At the DFT-PBEsol level, the (100) surface of ordered Sn0.5Ge0.5 (Pmma) (8.6 Å slab, dangling bonds saturated with H) shows a valence band maximum below the vacuum level of 4.43 eV. At the hybrid DFT (HSE06) level, PbMnCl2I2 (P2/m) shows a maximum local spin moment of 4.560 Bohr magnetons. At the DFT-PBEsol level, substitutional N on the O site in corundum-type indium oxide (R-3c) (doped with 8.33% nitrogen) shows a calculated occupied-unoccupied gap of 0.188 eV. At the DFT-PBEsol level, substitutional Zn on the Li site in Li6CoCl8 (I4/mmm) (substitution level 1/12) (remark: doubtful) shows an energy of substitution of 1.99 eV. According to PBE+D3(BJ), Te substituting for Se in TaMoS2Se2 (P-6m2) (1 in 8) (remark: doubtful) has a DOS near EF (about ±0.4 eV) of 0.410 states/eV per atom. At the HSE06@PBE level, the (11-20) surface of InAl2N3 (P3m1) (6.5 Å thick) shows a valence band maximum below the vacuum level of 6.17 eV. At the DFT-PBE level, the (11-20) surface of RbBa2PCl2 (P-6m2) (4.5 Å thick) shows a valence band maximum below the vacuum level of 3.02 eV. At the optB86b-vdW level, the (110) surface of RuZnB4 (Pmm2) (9.8 Å thick) shows a vacuum work function of 4.47 eV. In the lab, Ta2VO6 (P42/mnm) shows a = 4.758, c = 9.159 Å (trirutile). According to DFT-PBE, trirutile Ta2VO6 has a unit-cell edge length a of 4.816 angstrom and a c-axis length of 9.111 angstrom. According to DFT-PBEsol, substitutional Ga on the In site in ScInZr2N4 (R3m) (substitution level 1/4) has a DOS near EF (about ±0.4 eV) of 0.210 states/eV per atom. At the DFT (r2SCAN) level, Cs2PbSnBrCl5 (I4mm) shows an average volume per atom of 36.3 Å^3/atom. At the WC level, the (100) surface of B19 WIr (11.1 Å thick) shows a vacuum work function of 5.14 eV. According to DFT-PBE, WMoC2 (P-3m1) has a formation energy per atom of -0.02 eV per atom. According to PET-OMat-S (machine-learned potential), the (11-20) surface of InGa2PAs2 (P3m1) (8.2 Å thick) has a surface energy σ of 0.47 J/m2. According to SevenNet-l3i5 (machine-learned potential), ScTaRuFe (P4mm) (remark: without LO-TO splitting) has a highest-frequency Γ mode without LO–TO splitting of 254 cm⁻¹. According to DFT-PBE, VCoAg (Imm2) (remark: doubtful) has a frequency of the lowest Γ-point optical mode (negative values denote imaginary frequencies) of 135.0 cm⁻¹.